## Td-WTe$_{2}$/1L-WSSe (Se side down) contact
r²SCAN+rVV10 with HSE06 band edges results
remark: this method failed a lab check: a barrier's change between two contacts, against spectra
electron barrier: 1.227 eV
hole barrier: 0.703 eV

## ZrRu$_{2}$/CdS(0001) Schottky junction
r²SCAN results
interface energy: -0.38 J/m²

## NiSi2 on GaN(0001)
r²SCAN results
interface energy: 1.45 J/m²

## orthorhombic ZrGe(010) on top of orthorhombic TiSi(110)
r²SCAN+rVV10 results
work of separation: 2.32 J/m²
shortest distance across: 2.41 Å
contact potential: -0.55 eV

## HfW on amorphous Al2O3
r²SCAN results
remark: a learned potential made the glass
work function of the parted electrode: 3.505 eV
unrelaxed work of separation: 3.588 J/m²

## Fm-3m LaSe(100) on P63mc GaN(10-10)
r²SCAN+rVV10 with HSE06 band edges results
remark: this method failed a lab check: a barrier's change between two metals on one substrate
electron barrier: 0.86 eV
hole barrier: 2.34 eV

## tetragonal CuBS$_{2}$(110)/hexagonal WS$_{2}$(0001)
r²SCAN+rVV10 with HSE06 band edges results
valence offset (film less substrate): -0.59 eV
conduction offset (film less substrate): 0.64 eV

## CdGeAs$_{2}$ (cadmium germanium arsenide) (I-42d)
HSE06 results
remark: a coarse k-mesh leaves it low
electronic permittivity: 10.1
measured: electronic permittivity 12.984 (chalcopyrite, along c)

## Co(0001) on top of Zr-terminated CaZrO$_{3}$(010)
r²SCAN+rVV10 results
remark: this method failed a lab check: a work of adhesion's change between two substrates
work of separation: 1.60 J/m²
work of adhesion (at most twice the metal's surface energy): 1.60 J/m²
contact angle: 112 degrees

## β-Al1.5In0.25Ga0.25O3/β-Al1.25Ga0.75O3 on β-Al1.5In0.25Ga0.25O3(010)
a dielectric-dependent hybrid + SOC results
electron barrier from the first layer into the second: 0.382 eV
calculated first layer's gap: 6.358 eV
calculated second layer's gap: 6.612 eV

## cubic Mo$_{3}$Ga(110) on top of cubic BaSnO$_{3}$(110)
r²SCAN+rVV10 results
shortest distance across: 1.88 Å
interface dipole: -0.67 eV

## cubic TiRu(110)/tetragonal AlInAs$_{2}$(100) [zincblende (110)] interface
r²SCAN+rVV10 with HSE06 band edges results
remark: this method failed a lab check: a barrier's change between two metals on one substrate
electron barrier: 0.26 eV
hole barrier: 1.13 eV

## GaSb$_{0.1875}$As$_{0.8125}$/AlAs heterojunction (substrate: GaAs(001))
HSE06 + SOC results
electron barrier from the first layer into the second: 0.079 eV
hole barrier from the first layer into the second: 0.903 eV
calculated first layer's gap: 0.989 eV
calculated second layer's gap: 1.971 eV

## tetragonal SrAu$_{2}$O$_{4}$(112) on top of tetragonal InGaSb$_{2}$(100) [zincblende (110)]
r²SCAN+rVV10 results
work of separation: 2.47 J/m²
shortest distance across: 1.85 Å
interface dipole: 0.87 eV

## Sc3CoC4 on H-terminated diamond(111)
r²SCAN with HSE06 band edges results
remark: this method failed its lab check
electron barrier: 4.80 eV
hole barrier: 0.50 eV

## cubic Sc$_{2}$O$_{3}$(110)/cubic CsPbF$_{3}$(110)
r²SCAN+rVV10 with HSE06 band edges results
valence offset (film less substrate): -1.58 eV

## Fm-3m Ag(111) on P-43m Cu3VS4(110)
r²SCAN+rVV10 with HSE06 band edges results
remark: this method failed a lab check: a barrier's change between two metals on one substrate
electron barrier: 1.01 eV
hole barrier: 0.99 eV

## cubic AgI(110)/tetragonal InGaSb$_{2}$(100) [zincblende (110)], fit 3
HSE06 results
remark: this method missed its lab check
valence offset (film less substrate): -0.97 eV
conduction offset (film less substrate): 1.19 eV

## monoclinic As$_{2}$S$_{3}$(010) on top of cubic CdS(110)
r²SCAN+rVV10 results
work of separation: 0.36 J/m²
shortest distance across: 3.07 Å
interface dipole: -0.48 eV

## cubic Mo$_{3}$Ge(111) on top of monoclinic Y$_{2}$SiO$_{5}$(10-1)
r²SCAN+rVV10 results
remark: this method failed a lab check: work of separation
work of separation: 1.88 J/m²

## Si(001)/SiO$_{2}$ interface with a dimer and interstitial Na, 1.69×10¹⁴ per cm²
HSE06 results
remark: an idealized interface; this method failed its lab check
segregation energy (from the interior of Si): -2.88 eV

## cubic InAs(110)/tetragonal CdZnTe$_{2}$(100) [zincblende (110)], fit 2
r²SCAN+rVV10 with HSE06 band edges results
remark: not checked against measurements
valence offset (film less substrate): 0.06 eV
conduction offset (film less substrate): -1.18 eV

## Pt$_{7}$Cu/6H-SiC(000-1) Schottky junction
r²SCAN results
interface energy: -0.09 J/m²

## P-3m1 HfS2(0001) on Fm-3m LiI(111)
r²SCAN+rVV10 results
work of separation: 0.26 J/m²
shortest distance across: 2.72 Å
interface dipole: -0.08 eV

## P63/mmc Ti(0001) on I4/mmm MoSi2(110)
r²SCAN+rVV10 results
work of separation: 4.69 J/m²
shortest distance across: 2.44 Å
contact potential: 0.47 eV

## hexagonal BaAl$_{2}$O$_{4}$(0001) on top of rhombohedral Ba$_{3}$V$_{2}$O$_{8}$(0001)
r²SCAN+rVV10 results
work of separation: 1.36 J/m²
shortest distance across: 1.85 Å
interface dipole: 2.19 eV

## NiSi/Si(001) Schottky junction, with segregated In
r²SCAN with HSE06 band edges results
remark: this method failed its lab check
electron barrier: 0.59 eV
hole barrier: 0.53 eV

## orthorhombic Sb$_{2}$Se$_{3}$(100)/cubic La$_{2}$O$_{3}$(110)
r²SCAN+rVV10 with HSE06 band edges results
valence offset (film less substrate): 1.61 eV
conduction offset (film less substrate): -1.96 eV

## P213 PtAl(110) on F-43m GaSb(110)
r²SCAN+rVV10 results
shortest distance across: 2.46 Å
interface dipole: 0.56 eV

## N in place of Ge or Si at the interface of NiSi0.5Ge0.5(010) on Si0.5Ge0.5(001), 1.62×10¹⁴ per cm²
r²SCAN results
remark: another sort of site lies lower; a lone dopant may differ; an idealized interface; this method failed its lab check
energy relative to the main interface site (as an interstitial, in the interior of Si0.5Ge0.5): 0.99 eV
energy relative to the main interface site (in place of Ge, in the interior of Si0.5Ge0.5): 1.71 eV
energy relative to the main interface site (in place of Ge, in the seventh atomic layer of Si0.5Ge0.5): 1.69 eV
energy relative to the main interface site (in place of Ge, in the third atomic layer of Si0.5Ge0.5): 1.20 eV
energy relative to the main interface site (in place of Ge, in the first atomic layer of Si0.5Ge0.5): 0.00 eV
energy relative to the main interface site (as an interstitial, in the interface): -0.29 eV

## C2/c Ta2O5(100) on monolayer MoS2
r²SCAN+rVV10 results
remark: this method missed its lab check
static permittivity of the film along the normal: 28.0

## largely disordered Pb$_{3}$Mo/a-HfO$_{2}$ interface, with 4.5 interfacial O atoms per nm²
r²SCAN results
remark: a learned potential made the glass
work function of the parted electrode: 4.531 eV